Computed values

intermetallic MgNi2Al (P4/mmm) was studied in PET-OMAD-S (machine-learned potential) (remark: without LO-TO splitting), where its highest optical phonon frequency at Γ equals 357 1/cm.

Within AM05, PdPt2Sb2 (R-3m) (remark: without LO-TO splitting) is found to have a highest optical phonon frequency at Γ of 179 1/cm.

Within PBEsol, intermetallic NbCuZn2 (P4/mmm) (remark: without LO-TO splitting) is found to have a highest optical phonon frequency at Γ of 237 1/cm.

Within Stillinger-Weber (force field), the cadmium mercury zinc sulfide Cd3Hg2Zn3S8 (P3m1) (-2% biaxial strain in the (0001) plane) (remark: without LO-TO splitting) is found to have a highest optical phonon frequency at Γ of 456 1/cm.

Within PBEsol, SbAlPAs (P-4m2) (remark: without LO-TO splitting) is found to have a highest optical phonon frequency at Γ of 390 1/cm.

the magnesium lutetium carbide MgLu3C (Pm-3m) was studied in vdW-DF-cx (remark: without LO-TO splitting), where its highest optical phonon frequency at Γ equals 315 1/cm.

Within r2SCAN+D3(BJ), LaFBr2 (P6_3/mmc) (on the lattice of LaFI2) (remark: without LO-TO splitting) is found to have a highest optical phonon frequency at Γ of 274 1/cm.

Within PBEsol, ordered chalcopyrite ZnSnP2 (+3% uniaxial strain along [110]) (remark: without LO-TO splitting) is found to have a highest optical phonon frequency at Γ of 344 1/cm.

Within PBEsol, NbZrCN (Pmm2) (remark: without LO-TO splitting) is found to have a highest optical phonon frequency at Γ of 719 1/cm.

Within rVV10, Nb3S5Se (P3m1) (remark: without LO-TO splitting) is found to have a highest optical phonon frequency at Γ of 371 1/cm.

Within SevenNet-0 (machine-learned potential), the lanthanum silver silicide LaAgSi2 (Cmcm) (remark: without LO-TO splitting) is found to have a highest optical phonon frequency at Γ of 378 1/cm.

the zirconium nickel silicide ZrNi2Si2 (I4/mmm) (-0.75% biaxial strain in the (110) plane) was studied in GAM (remark: without LO-TO splitting), where its highest optical phonon frequency at Γ equals 582 1/cm.

Within PBEsol, intermetallic RuPt (Pm-3m) (remark: without LO-TO splitting) is found to have a highest optical phonon frequency at Γ of 173 1/cm.

intermetallic PtAu2Zn (P4/mmm) was studied in PBEsol (remark: without LO-TO splitting), where its highest optical phonon frequency at Γ equals 175 1/cm.

Within r2SCAN, the hafnium iridium silicide HfIr2Si2 (I4/mmm) (remark: without LO-TO splitting) is found to have a highest optical phonon frequency at Γ of 589 1/cm.

Within r2SCAN, SrAgSCl (P4/nmm) (+1.2% uniaxial strain along [001]) (remark: without LO-TO splitting) is found to have a highest optical phonon frequency at Γ of 274 1/cm.